Task: estimate the r²SCAN result for an O atom (bonded to 2 In and 2 Zn; 2.76 Å from the defect) at an O vacancy holding one H (charge +1; as H on metal; the missing O was bonded to 2 In, 1 Ga and 1 Zn; nearest metals In at 2.1 Å, Zn at 2.2 Å, Ga at 2.2 Å, In at 2.8 Å and Ga at 3.3 Å) in InGaZnO4 (amorphous, quench rate = 3 K/ps) (remark: not checked against measurements; a learned potential made the glass; includes a lasting rearrangement of the glass; without the cell's charged background, about 0.2 eV higher per unit of positive charge; with the core hole its sign may differ).
Answer: O 1s BE shift (initial state only) vs. mean O BE of the defect-free film -0.64 eV and initial-state O 1s core-level binding energy shift relative to the same atom in the defect-free structure -0.16 eV